Calculated properties

## Cs4AgI3 (Cmmm), at 4 GPa
r²SCAN results
maximum first-shell Ag–neighbour separation r_max: 3.533 angstrom
ΔV/V_0: -24.71 %

## NiAg5 (#65)
r²SCAN results
maximum first-shell Ag–neighbour separation r_max: 2.936 angstrom

## AgSn2Te3 (#71), +1% uniaxial deformation along [010]
r²SCAN results
maximum first-shell Ag–neighbour separation r_max: 3.109 angstrom
mean ε_trans: -0.199 %

## Cu2Au2Ag (#15), (001)-plane biaxial strain: +1.5%
r²SCAN results
maximum first-shell Ag–neighbour separation r_max: 2.904 angstrom
strain perpendicular to the (001) plane: -1.734 %

## Ba2Cu3AgO4 (#12), -2% uniaxial deformation along [010]
r²SCAN results
maximum first-shell Ag–neighbour separation r_max: 2.101 angstrom
mean ε_trans: 0.535 %

## Ag2ScGaSSe3 (#1)
r²SCAN results
maximum first-shell Ag–neighbour separation r_max: 2.704 angstrom

## CaAg4P2 (#65), (001)-plane biaxial strain: -0.8%
r²SCAN results
maximum first-shell Ag–neighbour separation r_max: 2.931 angstrom
strain perpendicular to the (001) plane: 0.831 %

## MgAg2Al2 (#12), (001)-plane biaxial strain: +3.6%
r²SCAN results
maximum first-shell Ag–neighbour separation r_max: 3.222 angstrom